DFT results

Crystal & System & Theory & Remark & Result \\
\hline
β-Si3N4(0001) with 6.0 OH and 6.0 NH per nm², carrying the product of O-H* + Mo(PhEt)2 → O-Mo(PhEt)(PhEt·H)* & reaction Mo(PhEt)(PhEt·H)* + H2 → Mo(PhEt·H)(H2)* + PhEt (with the co-reactant's H-H bond parted), 1.50 nm² periodic slab, gas held at 10 Pa & transition-state theory on optB88-vdW//r2SCAN+rVV10 & not checked against measurements; a lower path may exist; from a constrained structure, not a true saddle; the adsorbed product is no minimum; the products lie above the transition state; the reference surface relaxed to a lower form; the slab has a lower form; the surface rearranged as it relaxed; with estimated vibrations & log10(r_net / s⁻¹) per site at 150 °C, competing reactions neglected -9.8; log10(r_net / s⁻¹) per site at 250 °C, competing reactions neglected -7.3; log10(r_net / s⁻¹) per site at 350 °C, competing reactions neglected -5.7; log10(r_net / s⁻¹) per site at 450 °C, competing reactions neglected -4.5 \\
clean W(110) & MoCl5 adsorbed on a full inhibitor layer of benzoic acid (bound by PhCOOH → C7H5O2* + ½ H2; 2.0 per nm²), less one molecule per cell,, 1.48 nm² supercell & transition-state theory on optB88-vdW//r2SCAN+rVV10 & not checked against measurements; with estimated vibrations & Arrhenius activation energy of molecular desorption at 400 °C 6.15 eV; log10 k_des (k_des in s⁻¹) for desorption of the intact molecule at 250 °C -40.6; log10 k_des (k_des in s⁻¹) for desorption of the intact molecule at 400 °C -27.4; log10 k_des (k_des in s⁻¹) for desorption of the intact molecule at 550 °C -19.0 \\
amorphous HfO2 with 6.7 OH/nm² & Ge2H6 adsorbed, 1.19 nm² supercell & HSE06-D3(BJ)//r2SCAN+rVV10 & not checked against measurements; one patch of a glass that a learned potential made & molecular E_ads, negative for exothermic adsorption -0.82 eV \\
clean Cu(111) & reaction Ru(dmpd)2 → Ru(dmpd)* + dmpd* (Ru(dmpd)2 = bis(2,4-dimethylpentadienyl)ruthenium) at a full inhibitor layer of aniline (bound by aniline → C6H6N* + ½ H2; 5.4 per nm²), 1.48 nm² supercell & optB88-vdW//r2SCAN+rVV10 & not checked against measurements; a surface atom is drawn up, over an unknown barrier; from a constrained structure, not a true saddle & ETS relative to the separated reactants 2.45 eV; ΔE‡ (from the adsorbed state) 3.13 eV; TS energy on the inhibited surface relative to that on the uninhibited surface, each at its best site 1.69 eV \\
clean Ru(0001) & reaction Ru(tmm)(CO)3 → Ru(tmm)(CO)2* + CO* (Ru(tmm)(CO)3 = tricarbonyl(trimethylenemethane)ruthenium) at a full inhibitor layer of dichlorodimethylsilane (bound by SiMe2Cl2 → SiC2H5Cl2* + ½ H2; 2.5 per nm²), less one molecule per cell,, 1.57 nm² supercell & r2SCAN+rVV10 & the inhibitors move aside, over an unknown barrier & transition-state Ru-C distance of the reacting pairs, shorter of the two 1.92 Å; larger reactive Ru-C separation at the transition state 2.24 Å; d(Ru–Ru) of the reacting atoms at the TS 2.72 Å \\
amorphous SiO2 with 4.1 OH/nm² & reaction O-[C5H10F3Si]* + Ru(EtCp)2 → O-Ru(EtCp)* + [C5H10F3Si]EtCp (Ru(EtCp)2 = bis(ethylcyclopentadienyl)ruthenium) at a full inhibitor layer of (dimethylamino)dimethyl(3,3,3-trifluoropropyl)silane (bound by SiMe2(C2H4CF3)(NMe2) + H* → SiC5H10F3* + C2H7N; 2.1 per nm²), less one molecule per cell,, 1.45 nm² supercell & optB88-vdW//r2SCAN+rVV10 & not checked against measurements; one patch of a glass that a learned potential made; the slab has a lower form & E(adsorbed products) − E(separated reactants) 1.58 eV \\
θ-TaN(0001), with a full layer of NH in the places of the next N & reaction N-H* + Hf(NMe2)4 → N-Hf(NMe2)3* + HNMe2 (Hf(NMe2)4 = tetrakis(dimethylamido)hafnium), 0.89 nm² cell, gas at 10 Pa & transition-state theory on rev-vdW-DF2//r2SCAN+rVV10 & this method missed its lab check on sticking probabilities; a structure isn't fully relaxed; crowded by its periodic images; its electronic state is in doubt & log10(r_net / s⁻¹) per site at 150 °C, competing reactions neglected -8.6; log10(r_net / s⁻¹) per site at 250 °C, competing reactions neglected -8.4; log10(r_net / s⁻¹) per site at 350 °C, competing reactions neglected -8.2; log10(r_net / s⁻¹) per site at 450 °C, competing reactions neglected -8.0 \\
clean TiN(100) & reaction [C5H7O2]* + Zr(NMe2)4 → NMe2* + [C5H7O2]Zr(NMe2)3* (Zr(NMe2)4 = tetrakis(dimethylamido)zirconium) at a full inhibitor layer of acetylacetone (enol) (bound by Hacac → C5H7O2* + ½ H2; 3.4 per nm²), less one molecule per cell,, 1.78 nm² supercell & rev-vdW-DF2//r2SCAN+rVV10 & not checked against measurements; the top may be a constrained point on the way into the layer & ETS relative to the separated reactants 1.27 eV \\
clean Co(0001) & reaction Ru(EtCp)(dmpd) → C14H19Ru* + H* (by C-H scission; Ru(EtCp)(dmpd) = (2,4-dimethylpentadienyl)(ethylcyclopentadienyl)ruthenium), 0.84 nm² supercell & rev-vdW-DF2//r2SCAN+rVV10 & not checked against measurements & energy of the adsorbed products relative to the separated reactants, with surface annealing -1.77 eV \\
clean Mo(110) & reaction [C4H9O3P]H* + MoF6 → [C4H9O3P]MoF5* + HF at a full inhibitor layer of butylphosphonic acid (bound by BuPO3H2 → PC4H10O3* + ½ H2; 5.9 per nm²), 1.54 nm² supercell & r2SCAN+rVV10 & not checked against measurements; from a constrained structure, not a true saddle; its electronic state is in doubt; the adsorbed precursor is ionized, so this holds only at about one per cell & ΔE‡ (from the adsorbed state) 4.32 eV \\
Mo native oxide, modeled as a-MoO3 with 4.1 OH/nm² & reaction O-[C4H12NSi]* + MoCl5 → O-MoCl4* + [C4H12NSi]Cl at a full inhibitor layer of bis(dimethylamino)dimethylsilane (bound by SiMe2(NMe2)2 + H* → SiC4H12N* + C2H7N; 2.0 per nm²), less one molecule per cell,, 1.46 nm² supercell & rev-vdW-DF2//r2SCAN+rVV10 & not checked against measurements; one patch of a glass that a learned potential made & E(adsorbed products) − E(separated reactants) -0.31 eV; E(separated products) − E(separated reactants) 0.25 eV \\
amorphous Al2O3 with 7.2 OH/nm² & reaction O-[C3H9Si]* + InCp → O-In* + [C3H9Si]C5H5 (InCp = (cyclopentadienyl)indium) at a full inhibitor layer of (dimethylamino)trimethylsilane (bound by SiMe3(NMe2) + H* → SiC3H9* + C2H7N; 2.7 per nm²), less one molecule per cell,, 1.11 nm² periodic slab, gas held at 10 Pa & transition-state theory on optB88-vdW//r2SCAN+rVV10 & not checked against measurements; one patch of a glass that a learned potential made; the slab has a lower form; with estimated vibrations & lg(k/s⁻¹) for the reaction starting from the adsorbed state, 250 °C -10.2 \\
TiN(111) bearing a full monolayer of O on the next N sites, one third of them capped with H, vs. amorphous SiO2 at 4.1 OH/nm² & initial uptake of bis(ethylbenzene)molybdenum with no inhibitor, precursor partial pressure 10 Pa & transition-state theory on rev-vdW-DF2//r2SCAN+rVV10 (no better than guessing on published processes) & this method missed its lab check on sticking probabilities; first steps on ideal surfaces, not a film's selectivity; one patch of a glass that a learned potential made; the limits are for a further step that takes 1 s or no time; the slab has a lower form; this approach missed its lab check on selectivity; uptake on SiO2 is rough & lower-bound log₁₀ uptake-rate ratio, oxidised TiN/SiO2, at 150 °C -8.6; lower-bound log₁₀ uptake-rate ratio, oxidised TiN/SiO2, at 250 °C -6.8; lower-bound log₁₀ uptake-rate ratio, oxidised TiN/SiO2, at 350 °C -5.6; upper limit of the common logarithm of the ratio of the uptake rate on oxidized TiN to that on SiO2 at 150 °C -6.2; upper limit of the common logarithm of the ratio of the uptake rate on oxidized TiN to that on SiO2 at 250 °C -2.3; upper limit of the common logarithm of the ratio of the uptake rate on oxidized TiN to that on SiO2 at 350 °C 0.4 \\
H-passivated Ge(100)-2×1 with each dimer atom bonded to one H & reaction Ge-H* + PH2(tBu) → Ge-tBu* + PH3 (PH2(tBu) = (tert-butyl)phosphine), 1.28 nm² periodic slab, gas held at 10 Pa & transition-state theory on rev-vdW-DF2//r2SCAN+rVV10 & this method missed its lab check on sticking probabilities; from a constrained structure, not a true saddle; with estimated vibrations & lg(k/s⁻¹) for the reaction starting from the adsorbed state, 250 °C -5.8 \\
clean Ta(110) & HfCl4 adsorbed on a full inhibitor layer of aniline (bound by aniline → C6H6N* + ½ H2; 2.4 per nm²), less one molecule per cell,, 1.23 nm² supercell & transition-state theory on rev-vdW-DF2//r2SCAN+rVV10 & not checked against measurements; with estimated vibrations & Arrhenius activation energy of molecular desorption at 250 °C 2.88 eV; log10 k_des (k_des in s⁻¹) for desorption of the intact molecule at 150 °C -16.3; log10 k_des (k_des in s⁻¹) for desorption of the intact molecule at 250 °C -9.8; log10 k_des (k_des in s⁻¹) for desorption of the intact molecule at 350 °C -5.3 \\